Formula	Space group	Method	Result
ZrNiZn$_2$	F-43m, No. 216	r²SCAN	Zr 4d contribution to N(E$_F$) in states per eV per Zr atom 0.82; Ni 3d contribution to N(E$_F$) in states per eV per Ni atom 0.36; Zn 3d contribution to N(E$_F$) in states per eV per Zn atom 0.014
BaAlGeH	P3m1	HSE	calculated E$_g$^dir 1.64 eV; calculated band-gap energy (incl. SOC) 1.15 eV
TiGa$_2$	Cmmm, No. 65	r²SCAN	mean atoms-in-molecules (AIM) basin volume for Ti 11.4 Å^3; mean atoms-in-molecules (AIM) basin volume for Ga 17.5 Å^3
Rb$_2$SeI$_2$Br$_4$	I4/m, No. 87	r²SCAN+rVV10	E(VB) − E(VB−1) 0.00 eV
Na4NiIn3O8	R-3m	r²SCAN+U	volume 11.8 Å³/atom
N$_2$S$_3$Cl$_2$ (thiodithiazyl dichloride)	P2$_1$, No. 4	HSE	calculated E$_g$ 2.31 eV
Bi5O7F	P-1	r²SCAN+rVV10	valence-band hole effective mass at an angle of 3° to a 1.0 m_e; hole effective mass at 6° from the b axis 4.0 m_e; m$_h$* (⊥ ab plane) 12 m_e
LaPd$_3$PtB	P6/mmm, No. 191	r²SCAN	modulus of the boron nuclear quadrupole coupling e²Qq/h 0.515 MHz; highest ν$_{NQR}$(B) 0.258 MHz
SrSiP$_2$	C2/c, No. 15	r²SCAN	volume 23.0 Å³/atom
CaZnGe$_2$	P2$_1$/m, No. 11	r²SCAN	plasma frequency 4.72 eV; rms electron group velocity at E$_F$ 9.21 ×10⁵ m/s; resistivity–mean free path product (ρλ) 22.1 ×10⁻¹⁶ Ω m²; lowest Drude plasma frequency 2.88 eV; maximum plasma frequency 5.96 eV; ρλ product along the best axis 16.1 ×10⁻¹⁶ Ω m²
ZnPtTeO$_6$	P4$_2$nm, No. 102	r²SCAN with spin–orbit coupling	magnitude of the valence-band spin splitting 100 meV; spin splitting Δ$_{CB}$ 0.00 meV; linear spin-splitting coefficient of the conduction band 0.09 eV Å
Pd$_{12}$Au$_3$Ge	P4/mmm, No. 123	r²SCAN	Pd 4d contribution to N(E$_F$) in states per eV per Pd atom 1.09; Au 5d contribution to N(E$_F$) in states per eV per Au atom 0.18; Ge 4s contribution to N(E$_F$) in states per eV per Ge atom 0.14; Ge 4p contribution to N(E$_F$) in states per eV per Ge atom 0.27